DFT results

With r2SCAN, we obtain for Sr$_{2}$GeO$_{4}$ (I4/mmm) a density ρ of 5.70 g/cm^3 and an energy of cohesion of 5.36 eV atom⁻¹.